First-principles data

## Cs<sub>3</sub>TaSe<sub>4</sub> (Pnma)
r²SCAN+rVV10 results
density of states effective mass for electrons: 2.4 m_e
effective density of states in the conduction band at room temperature: 9.4e+19 per cm³
ΔE to next CB: 0.00 eV
effective mass of holes: 5.7 m_e
DOS effective mass m*<sub>DOS</sub> (holes): 5.5 m_e
effective valence band density of states (300 K): 3.2e+20 per cm³

## 6H-perovskite Ba3CeRu2O9
r²SCAN results
density of states effective mass for electrons: 8.0 m_e
effective density of states in the conduction band at room temperature: 5.7e+20 per cm³
energy separation to the next conduction band of the same spin: 0.00 eV
effective mass of holes: 6.3 m_e
DOS effective mass m*<sub>DOS</sub> (holes): 8.1 m_e
effective valence band density of states (300 K): 5.8e+20 per cm³

## Nd3CuGeSe7 (P63)
r²SCAN+rVV10 results
density of states effective mass for electrons: 1.0 m_e
effective density of states in the conduction band at room temperature: 2.6e+19 per cm³
ΔE to next CB: 0.39 eV
effective mass of holes: 1.0 m_e
DOS effective mass m*<sub>DOS</sub> (holes): 1.9 m_e
effective valence band density of states (300 K): 6.4e+19 per cm³

## NaYMgCl<sub>6</sub> (P-31c)
r²SCAN+rVV10 results
density of states effective mass for electrons: 7.8 m_e
effective density of states in the conduction band at room temperature: 5.4e+20 per cm³
ΔE to next CB: 0.00 eV
effective mass of holes: 2.9 m_e
DOS effective mass m*<sub>DOS</sub> (holes): 6.2 m_e
effective valence band density of states (300 K): 3.9e+20 per cm³

## Lu<sub>2</sub>Ge<sub>2</sub>O<sub>7</sub> (C2/m)
r²SCAN results
density of states effective mass for electrons: 0.41 m_e
effective density of states in the conduction band at room temperature: 6.7e+18 per cm³
ΔE to next CB: 2.14 eV
effective mass of holes: 4.0 m_e
DOS effective mass m*<sub>DOS</sub> (holes): 7.8 m_e
effective valence band density of states (300 K): 5.5e+20 per cm³

## PbHgIn<sub>2</sub>I<sub>4</sub> (C2/m)
r²SCAN+rVV10 results
density of states effective mass for electrons: 0.54 m_e
effective density of states in the conduction band at room temperature: 1e+19 per cm³
ΔE to next CB: 0.84 eV
effective mass of holes: 0.47 m_e
DOS effective mass m*<sub>DOS</sub> (holes): 1.0 m_e
effective valence band density of states (300 K): 2.6e+19 per cm³

## Tl<sub>3</sub>TaSe<sub>4</sub> (I-43m)
r²SCAN+rVV10 results
density of states effective mass for electrons: 2.7 m_e
effective density of states in the conduction band at room temperature: 1.1e+20 per cm³
ΔE to next CB: 0.08 eV
effective mass of holes: 0.83 m_e
DOS effective mass m*<sub>DOS</sub> (holes): 3.4 m_e
effective valence band density of states (300 K): 1.6e+20 per cm³

## NaSbBr<sub>2</sub>F<sub>4</sub> (P4<sub>2</sub>/m)
r²SCAN results
density of states effective mass for electrons: 0.86 m_e
effective density of states in the conduction band at room temperature: 2e+19 per cm³
ΔE to next CB: 0.10 eV
effective mass of holes: 4.0 m_e
DOS effective mass m*<sub>DOS</sub> (holes): 8.4 m_e
effective valence band density of states (300 K): 6.1e+20 per cm³

## NiCo<sub>3</sub>Cr<sub>8</sub>S<sub>16</sub> (R3m)
r²SCAN results
density of states effective mass for electrons: 9.1 m_e
effective density of states in the conduction band at room temperature: 6.9e+20 per cm³
energy separation to the next conduction band of the same spin: 0.10 eV
effective mass of holes: 5.8 m_e
DOS effective mass m*<sub>DOS</sub> (holes): 10 m_e
effective valence band density of states (300 K): 8.3e+20 per cm³

## Na<sub>2</sub>PHS<sub>4</sub> (Pmn2<sub>1</sub>)
r²SCAN+rVV10 results
density of states effective mass for electrons: 1.4 m_e
effective density of states in the conduction band at room temperature: 4.2e+19 per cm³
ΔE to next CB: 0.00 eV
effective mass of holes: 1.6 m_e
DOS effective mass m*<sub>DOS</sub> (holes): 3.3 m_e
effective valence band density of states (300 K): 1.5e+20 per cm³

## BaAgCuF<sub>6</sub> (P312)
r²SCAN results
density of states effective mass for electrons: 3.9 m_e
effective density of states in the conduction band at room temperature: 1.9e+20 per cm³
energy separation to the next conduction band of the same spin: 0.13 eV
exchange splitting between the conduction band minima of the two spin channels: 3.34 eV
effective mass of holes: 28 m_e
DOS effective mass m*<sub>DOS</sub> (holes): 19 m_e

## KH<sub>3</sub>Cl<sub>4</sub> (R-3c)
r²SCAN results
density of states effective mass for electrons: 0.47 m_e
effective density of states in the conduction band at room temperature: 8e+18 per cm³
ΔE to next CB: 1.03 eV
effective mass of holes: 12 m_e
DOS effective mass m*<sub>DOS</sub> (holes): 26 m_e
effective valence band density of states (300 K): 3.3e+21 per cm³

## 12R-Cs<sub>2</sub>NaFeF<sub>6</sub>
r²SCAN+U results
density of states effective mass for electrons: 25 m_e
effective density of states in the conduction band at room temperature: 3.1e+21 per cm³
energy separation to the next conduction band of the same spin: 0.02 eV
exchange splitting between the conduction band minima of the two spin channels: 0.10 eV
DOS effective mass m*<sub>DOS</sub> (holes): 25 m_e
effective valence band density of states (300 K): 3.1e+21 per cm³

## Sn<sub>2</sub>(BF<sub>4</sub>)F<sub>3</sub> (Pnma)
r²SCAN+rVV10 results
density of states effective mass for electrons: 1.2 m_e
effective density of states in the conduction band at room temperature: 3.4e+19 per cm³
ΔE to next CB: 0.04 eV
effective mass of holes: 7.8 m_e
DOS effective mass m*<sub>DOS</sub> (holes): 8.9 m_e
effective valence band density of states (300 K): 6.7e+20 per cm³

## C5NCl5 (Pc)
r²SCAN+rVV10 results
density of states effective mass for electrons: 2.4 m_e
effective density of states in the conduction band at room temperature: 9.6e+19 per cm³
ΔE to next CB: 0.00 eV
effective mass of holes: 7.0 m_e
DOS effective mass m*<sub>DOS</sub> (holes): 6.4 m_e
effective valence band density of states (300 K): 4e+20 per cm³

## Tm<sub>3</sub>AuO<sub>6</sub> (P-1)
r²SCAN results
density of states effective mass for electrons: 2.6 m_e
effective density of states in the conduction band at room temperature: 1e+20 per cm³
ΔE to next CB: 3.20 eV
effective mass of holes: 2.1 m_e
DOS effective mass m*<sub>DOS</sub> (holes): 2.3 m_e
effective valence band density of states (300 K): 9e+19 per cm³

## C<sub>8</sub>H<sub>7</sub>FO<sub>2</sub> (P2<sub>1</sub>/c)
r²SCAN+rVV10 results
density of states effective mass for electrons: 8.0 m_e
effective density of states in the conduction band at room temperature: 5.6e+20 per cm³
ΔE to next CB: 0.00 eV
effective mass of holes: 2.4 m_e
DOS effective mass m*<sub>DOS</sub> (holes): 3.4 m_e
effective valence band density of states (300 K): 1.6e+20 per cm³

## Tl3Sm3NpS8 (R-3m)
r²SCAN+rVV10 results
density of states effective mass for electrons: 5.2 m_e
effective density of states in the conduction band at room temperature: 3e+20 per cm³
energy separation to the next conduction band of the same spin: 0.03 eV
effective mass of holes: 0.42 m_e
DOS effective mass m*<sub>DOS</sub> (holes): 0.45 m_e
effective valence band density of states (300 K): 7.7e+18 per cm³

## Fe3O2(BO3) (Pnma)
r²SCAN+U results
density of states effective mass for electrons: 11 m_e
effective density of states in the conduction band at room temperature: 9.4e+20 per cm³
energy separation to the next conduction band of the same spin: 0.00 eV
effective mass of holes: 5.6 m_e
DOS effective mass m*<sub>DOS</sub> (holes): 9.4 m_e
effective valence band density of states (300 K): 7.2e+20 per cm³

## C<sub>4</sub>H<sub>8</sub>Cl<sub>2</sub>N<sub>8</sub>Zn (P-1)
r²SCAN+rVV10 results
density of states effective mass for electrons: 4.7 m_e
effective density of states in the conduction band at room temperature: 2.5e+20 per cm³
ΔE to next CB: 0.02 eV
effective mass of holes: 19 m_e
DOS effective mass m*<sub>DOS</sub> (holes): 8.9 m_e
effective valence band density of states (300 K): 6.7e+20 per cm³

## Cu<sub>3</sub>Al<sub>2</sub>(SeO<sub>3</sub>)<sub>6</sub> (P2<sub>1</sub>/c)
r²SCAN results
density of states effective mass for electrons: 14 m_e
effective density of states in the conduction band at room temperature: 1.3e+21 per cm³
energy separation to the next conduction band of the same spin: 0.01 eV
effective mass of holes: 38 m_e
DOS effective mass m*<sub>DOS</sub> (holes): 11 m_e
effective valence band density of states (300 K): 8.9e+20 per cm³

## Na<sub>6</sub>PoO<sub>6</sub> (R-3)
r²SCAN results
density of states effective mass for electrons: 0.47 m_e
effective density of states in the conduction band at room temperature: 8.2e+18 per cm³
ΔE to next CB: 2.97 eV
effective mass of holes: 15 m_e
DOS effective mass m*<sub>DOS</sub> (holes): 28 m_e
effective valence band density of states (300 K): 3.7e+21 per cm³

## Sr<sub>2</sub>CdCl<sub>6</sub> (P2<sub>1</sub>/c)
r²SCAN+rVV10 results
density of states effective mass for electrons: 0.57 m_e
effective density of states in the conduction band at room temperature: 1.1e+19 per cm³
ΔE to next CB: 0.59 eV
effective mass of holes: 4.3 m_e
DOS effective mass m*<sub>DOS</sub> (holes): 9.6 m_e
effective valence band density of states (300 K): 7.4e+20 per cm³

## CsEr<sub>2</sub>Cu<sub>3</sub>Se<sub>5</sub> (Cmcm)
r²SCAN results
density of states effective mass for electrons: 0.81 m_e
effective density of states in the conduction band at room temperature: 1.8e+19 per cm³
ΔE to next CB: 0.00 eV
effective mass of holes: 1.1 m_e
DOS effective mass m*<sub>DOS</sub> (holes): 1.3 m_e
effective valence band density of states (300 K): 3.9e+19 per cm³